According to PET-MAD-S 1.6 (machine-learned potential), Ac2YTl3Te6 (C2/m) has a transverse speed of sound in a polycrystal of 1.554 km/s and an elastic Debye temperature of 151.8 K.
At the DFT-PBEsol level, Sc₅InN₆ (scandium indium nitride) (#47) shows a transverse speed of sound in a polycrystal of 5.332 km/s and an elastic Debye temperature of 780.2 K.
According to PET-OMat-S (machine-learned potential), Co₄Ge₃SiY₄ (#107) has a transverse speed of sound in a polycrystal of 2.811 km/s and an elastic Debye temperature of 354.4 K.
According to DFT-PBEsol, AcLu₃O₄Se₂ (#8) has a transverse speed of sound in a polycrystal of 2.509 km/s, an elastic Debye temperature of 320.3 K and a hole mass (harmonic mean over directions) of 0.742 m_e.
At the HISS+SOC level, BaIn₂O₄ (barium indium oxide) (#141) shows a transverse speed of sound in a polycrystal of 2.159 km/s and an elastic Debye temperature of 290.4 K.
According to PET-MAD-S 1.6 (machine-learned potential), Cd₂Mg₂S₃Se (#1) has a transverse speed of sound in a polycrystal of 2.124 km/s and an elastic Debye temperature of 246.2 K.
At the DFT-PBEsol level, YInO₃ (yttrium indium oxide) (#8) shows a transverse speed of sound in a polycrystal of 2.523 km/s and an elastic Debye temperature of 360.7 K.
At the DFT-PBEsol level, CaTl₂Cl₄ (calcium thallium chloride) (#12) shows a transverse speed of sound in a polycrystal of 1.311 km/s and an elastic Debye temperature of 140.6 K.
At the DFT-PBEsol level, B₂O₃S₃SnZr (#1) shows a transverse speed of sound in a polycrystal of 2.118 km/s and an elastic Debye temperature of 270.5 K.
According to PET-MAD-S 1.6 (machine-learned potential), InGaAlBAsN3 (P1) has a transverse speed of sound in a polycrystal of 3.732 km/s and an elastic Debye temperature of 531.8 K.
At the HISS level, InGa₄AlP₆ (indium gallium aluminum phosphide) (#156) shows a transverse speed of sound in a polycrystal of 3.741 km/s and an elastic Debye temperature of 448.8 K.
According to DFT-PBEsol, AuAlS₂ (gold aluminum sulfide) (#15) has a transverse speed of sound in a polycrystal of 2.420 km/s and an elastic Debye temperature of 304.0 K.
At the DFT-PBEsol level, MgBi₂F₈ (magnesium bismuth fluoride) (#12) shows a transverse speed of sound in a polycrystal of 2.100 km/s and an elastic Debye temperature of 288.8 K.
According to PET-OMAD-S (machine-learned potential), BiCs₄N₄Sb₃ (#8) has a transverse speed of sound in a polycrystal of 0.911 km/s and an elastic Debye temperature of 89.89 K.
At the DFT-PBEsol level, SrBiSe3 (C2/m) shows a transverse speed of sound in a polycrystal of 1.474 km/s and an elastic Debye temperature of 155.7 K.
At the DFT-PBEsol level, SnHfO3 (R3m) shows a transverse speed of sound in a polycrystal of 2.589 km/s and an elastic Debye temperature of 356.2 K.
According to DFT-PBEsol, NaScGeBr3Cl3 (P1) has a transverse speed of sound in a polycrystal of 1.561 km/s and an elastic Debye temperature of 172.6 K.
At the DFT-PBEsol level, Mg2PbSnS4 (P2/m) shows a transverse speed of sound in a polycrystal of 2.673 km/s and an elastic Debye temperature of 320.4 K.
At the DFT-PBEsol level, BeCdZnTe2Se (C2) shows a transverse speed of sound in a polycrystal of 2.068 km/s and an elastic Debye temperature of 233.0 K.
According to DFT-PBEsol, MgV₂S₆ (magnesium vanadium sulfide) (#12) has a transverse speed of sound in a polycrystal of 2.425 km/s and an elastic Debye temperature of 286.5 K.
At the PET-OMat-S (machine-learned potential) level, AgCdCuS₂Se₂Sn (#1) shows a transverse speed of sound in a polycrystal of 1.844 km/s and an elastic Debye temperature of 210.6 K.
At the DFT-PBEsol level, Al8NP7 (P-4m2) shows a transverse speed of sound in a polycrystal of 4.489 km/s and an elastic Debye temperature of 559.5 K.
According to DFT-PBEsol, NiRhSi₄ (nickel rhodium silicide) (#123) has a transverse speed of sound in a polycrystal of 3.029 km/s and an elastic Debye temperature of 422.4 K.
At the revPBE0 level, AgBiK₂Rb₃Sb (#160) shows a transverse speed of sound in a polycrystal of 1.283 km/s and an elastic Debye temperature of 122.0 K.
According to rVV10, Bi₃Ni₄PTe₄ (#156) has a transverse speed of sound in a polycrystal of 1.450 km/s and an elastic Debye temperature of 167.8 K.
According to DFT-PBEsol, CdHg₂SeTe₃Zn (#8) has a transverse speed of sound in a polycrystal of 1.498 km/s and an elastic Debye temperature of 159.2 K.
According to SevenNet-0 (machine-learned potential), Ag₃Al₂GaSe₆ (silver aluminum gallium selenide) (#5) has a transverse speed of sound in a polycrystal of 1.695 km/s and an elastic Debye temperature of 193.1 K.
At the DFT-PBEsol level, AlGa₂N₂P (#44) shows a transverse speed of sound in a polycrystal of 3.998 km/s and an elastic Debye temperature of 553.5 K.
At the PET-OMat-S (machine-learned potential) level, Cd₃HgS₃Te (#7) shows a transverse speed of sound in a polycrystal of 1.679 km/s and an elastic Debye temperature of 183.7 K.
According to DFT-PBEsol, the Ti-Ru-Cd compound Ti₃RuCd₂ (#123) has a transverse speed of sound in a polycrystal of 2.502 km/s and an elastic Debye temperature of 326.4 K.
At the PET-OMat-S (machine-learned potential) level, MgHg2ZnTeS3 (Cm) shows a transverse speed of sound in a polycrystal of 1.793 km/s and an elastic Debye temperature of 201.0 K.
At the DFT-r2SCAN level, B33 PdZr shows a transverse speed of sound in a polycrystal of 2.069 km/s and an elastic Debye temperature of 260.6 K.